Calculated properties

With optB88-vdW//rev-vdW-DF2, we obtain for the reaction Ru(acac)2(CO)2* → Ru(acac)2(CO)* + CO* on Ru(0001) precovered with 5.7 NH per nm² (1.59 nm² cell, acac: acetylacetonate) (remark: the same calculation in rev-vdW-DF2 missed its lab check on clean surfaces' barriers) an energy barrier for the surface reaction from the adsorbed initial state of 0.22 eV.

Calculations on the reaction Al(dmap)I2* → Al(dmap)I* + I* on Al/Ni-terminated NiAl(110) (dmap: 1-dimethylamino-2-propoxide) with r²SCAN+rVV10//rev-vdW-DF2 (remark: the same calculation in rev-vdW-DF2 missed its lab check; a bond is so stretched that an adsorbate may be little more than its pieces; the barrier may be too low, as DFT didn't follow the whole path) yield an energy barrier for the surface reaction from the adsorbed initial state of 0.10 eV.

With optB88-vdW//rev-vdW-DF2, we obtain for the reaction Ni(CH2CHCH2)(Cp)* → Ni(cyclo[CCHCHCHCH])(CH2CHCH2)* + H* on Ni-terminated δ-Ni2Si(100) (axes b < a < c) precovered with 2.9 N(CH3)2 per nm² (slab cell with a surface area of 1.05 nm²) (remark: the same calculation in rev-vdW-DF2 missed its lab check on clean surfaces' barriers; the layer rearranges into a higher form than its reference, and a lower one may exist; an adsorbate's ring lies on the surface, and has nearly left its metal) an energy barrier for the surface reaction from the adsorbed initial state of 0.89 eV.

With optB88-vdW//rev-vdW-DF2, we obtain for the reaction TiCpCl3* → TiCpCl2* + Cl* on Si-terminated C54-TiSi2(111) precovered with 5.1 I per nm² (slab cell with a surface area of 1.36 nm²) (remark: the same calculation in rev-vdW-DF2 missed its lab check on clean surfaces' barriers) an energy barrier for the surface reaction from the adsorbed initial state of 0.56 eV.

Calculations on the reaction Rh(CH2CHCH2)(CO)2* → Rh(CH2CHCH2)(CO)* + CO* on Al/Rh-terminated RhAl(110) precovered with 4.0 Al(CH3) per nm² (1.01 nm² cell) with optB88-vdW//rev-vdW-DF2 (remark: the same calculation in rev-vdW-DF2 missed its lab check on clean surfaces' barriers; an adsorbed state may be short-lived) yield an energy barrier for the surface reaction from the adsorbed initial state of 0.04 eV.

Calculations on the reaction Al(CH3)2Cl* → Al(CH3)2* + Cl* on Al-terminated θ-CuAl2(001) precovered with 2.2 hfac per nm² (1.83 nm² cell, hfac: hexafluoroacetylacetonate) with rev-vdW-DF2 (remark: this method missed its lab check on clean surfaces' barriers; the layer rearranges into a lower form than its reference; the layer has a lower arrangement that the search missed; the surface itself rearranges; counts from the reactant's rearranged layer; the top may be too high, as its layer is in a higher form than the reactant's; the search may have missed a lower arrangement of the layer) yield an energy barrier for the surface reaction from the adsorbed initial state of 0.54 eV.

Calculations on SiHBr* → SiBr* + H* on the Si-terminated Mo5Si3(110) surface with rev-vdW-DF2 (remark: this method missed its lab check) yield an energy barrier for the surface reaction from the adsorbed initial state of 0.56 eV.

Calculations on the reaction Al(acac)I2* → AlI2* + acac* on Al/Cu-terminated η2-CuAl(001) (axes b < c < a) (acac: acetylacetonate) with r²SCAN+rVV10//rev-vdW-DF2 (remark: the same calculation in rev-vdW-DF2 missed its lab check) yield an energy barrier for the surface reaction from the adsorbed initial state of 0.92 eV and an apparent activation barrier, referenced to the gas-phase reactant of -1.60 eV.

With RPBE//rev-vdW-DF2, we obtain for the reaction IrCp(CO)2* → Ir(cyclo[CCHCHCHCH])(CO)2* + H* on Ir(111) precovered with 3.7 NH per nm² (slab cell with a surface area of 1.61 nm²) (remark: an adsorbate's ring lies on the surface, and has nearly left its metal; the layer has a lower arrangement that the search missed; the layer rearranges into a higher form than its reference, and a lower one may exist; the search may have missed a lower arrangement of the layer) an energy barrier for the surface reaction from the adsorbed initial state of 0.87 eV.

With r²SCAN+rVV10//rev-vdW-DF2, we obtain for the dissociation of adsorbed N(CH3)2 into adsorbed CH3NCH2 and H on Mo/Si-terminated tetragonal MoSi2(110) (remark: the same calculation in rev-vdW-DF2 missed its lab check) an energy barrier for the surface reaction from the adsorbed initial state of 0.98 eV.

Calculations on SiHBr2_ad → SiBr2_ad + H_ad on the (010) facet of ScSi terminated by both Sc and Si (axis lengths c < a < b) with optB88-vdW//rev-vdW-DF2 (remark: the same calculation in rev-vdW-DF2 missed its lab check; an adsorbate has partly split; only an estimate, as no saddle converged) yield an energy barrier for the surface reaction from the adsorbed initial state of 0.17 eV.

With RPBE//rev-vdW-DF2, we obtain for the reaction SiHCl3* → SiCl3* + H* on Co/Si-terminated CoSi(100) precovered with 8.5 Cl per nm² (1.17 nm² cell) (remark: the surface itself rearranges; the layer rearranges into a higher form than its reference, and a lower one may exist; the reactant is unbound in this method, so this means little) an energy barrier for the surface reaction from the adsorbed initial state of 3.58 eV.

Calculations on the cleavage of SiCl4* into SiCl3* and Cl* on the (111) face of Ni/Si-terminated NiSi predosed with 1.3 iPr-amd per square nanometre (1.54 nm² cell, iPr-amd: N,N'-diisopropylacetamidinate) with rev-vdW-DF2 (remark: this method missed its lab check on clean surfaces' barriers; DFT didn't follow the whole path) yield an energy barrier for the surface reaction from the adsorbed initial state of 0.51 eV and an apparent activation barrier, referenced to the gas-phase reactant of 0.04 eV.

With r²SCAN+rVV10//rev-vdW-DF2, we obtain for Al(CH3)2F(ads) → Al(CH3)F(ads) + CH3(ads) on Ni2Al3(10-11) with Al termination (remark: the same calculation in rev-vdW-DF2 missed its lab check) an energy barrier for the surface reaction from the adsorbed initial state of 0.19 eV and an apparent activation barrier, referenced to the gas-phase reactant of -1.67 eV.

Calculations on HCOOH(ads) → CHOH(ads) + O(ads) on Mo(321) at a PhEt precoverage of 1.2 nm⁻² (1.67 nm² cell, PhEt: ethylbenzene) with optB88-vdW//rev-vdW-DF2 (remark: the same calculation in rev-vdW-DF2 missed its lab check on clean surfaces' barriers) yield an energy barrier for the surface reaction from the adsorbed initial state of 0.32 eV and a reverse activation energy relative to the separately adsorbed products of 1.52 eV.

With optB88-vdW//rev-vdW-DF2, we obtain for the reaction HfCpCl* → HfCl* + (Cp)* on Hf/N-terminated HfN(100) (remark: the same calculation in rev-vdW-DF2 missed its lab check; only an estimate, as no saddle converged) an energy barrier for the surface reaction from the adsorbed initial state of 1.85 eV.

Calculations on the reaction Rh(hfac)(CO)2* → Rh(hfac)(CO)* + CO* on Rh(211) precovered with 5.6 NH per nm² (1.78 nm² cell, hfac: hexafluoroacetylacetonate) with optB88-vdW//rev-vdW-DF2 (remark: the same calculation in rev-vdW-DF2 missed its lab check on clean surfaces' barriers) yield an energy barrier for the surface reaction from the adsorbed initial state of 0.01 eV and an apparent activation barrier, referenced to the gas-phase reactant of -2.63 eV.

With rev-vdW-DF2, we obtain for the reaction Zr(CH3)2Cp2* → Zr(cyclo[CCHCHCHCH])(CH3)2(Cp)* + H* on Al-terminated D023-ZrAl3(110) (remark: this method missed its lab check) an energy barrier for the surface reaction from the adsorbed initial state of 0.75 eV and an apparent activation barrier, referenced to the gas-phase reactant of 0.00 eV.

With r²SCAN+rVV10//rev-vdW-DF2, we obtain for the reaction RuF* → Ru* + F* on Ru/Si-terminated CsCl-type RuSi(110) precovered with 4.1 F per nm² (slab cell with a surface area of 0.97 nm²) (remark: the same calculation in rev-vdW-DF2 missed its lab check on clean surfaces' barriers; the surface itself rearranges) an energy barrier for the surface reaction from the adsorbed initial state of 1.03 eV, a reverse activation energy relative to the separately adsorbed products of 0.63 eV and a transition-state destabilisation relative to the clean surface, both energies referenced to the gas (positive = less stable) of 0.01 eV.

Calculations on the reaction Ti(NH2)Cp2* → TiCp2(NH)* + H* on N/Ti-terminated TiN(100) with RPBE//rev-vdW-DF2 yield an energy barrier for the surface reaction from the adsorbed initial state of 1.07 eV.

Calculations on the reaction Al(CH3)2Cl* → Al(CH3)Cl* + CH3* on Al-terminated γ-TiAl(110) precovered with 6.6 I per nm² (slab cell with a surface area of 1.37 nm²) with optB88-vdW//rev-vdW-DF2 (remark: the same calculation in rev-vdW-DF2 missed its lab check on clean surfaces' barriers; the surface itself rearranges; the layer rearranges into a higher form than its reference, and a lower one may exist; an adsorbed state may be short-lived; the saddle has no imaginary mode on a rigid slab; may include a further rebuilding of the surface) yield an energy barrier for the surface reaction from the adsorbed initial state of 2.43 eV.

With rev-vdW-DF2, we obtain for the decomposition step of surface-bound cyclic CH2CH2CH2CH2CH2 to cyclic CH2CH2CH2CH2CH plus adsorbed H on Co/Si-terminated CoSi2(110) (remark: this method missed its lab check) an energy barrier for the surface reaction from the adsorbed initial state of 0.98 eV and an apparent activation barrier, referenced to the gas-phase reactant of 0.46 eV.

With RPBE//rev-vdW-DF2, we obtain for SiHN(CH3)2* dissociation into N(CH3)2* and SiH* on the Si/Ti-terminated Ti5Si3(0001) surface (remark: the program warned about an electronic state) an energy barrier for the surface reaction from the adsorbed initial state of 0.98 eV.

With r²SCAN+rVV10//rev-vdW-DF2, we obtain for the reaction Ni(CH2CHCH2)(Cp)* → Ni(CH2CHCH2)* + (Cp)* on Si-terminated NiSi2(111) precovered with 5.2 CH2CHCH2 per nm² (slab cell with a surface area of 1.15 nm²) (remark: the same calculation in rev-vdW-DF2 missed its lab check on clean surfaces' barriers; the surface itself rearranges; the layer rearranges into a lower form than its reference; counts from the reactant's rearranged layer; the top may be too high, as its layer is in a higher form than the reactant's; the search may have missed a lower arrangement of the layer; a lower path may have been missed; only an estimate, as no saddle converged) an energy barrier for the surface reaction from the adsorbed initial state of 4.47 eV.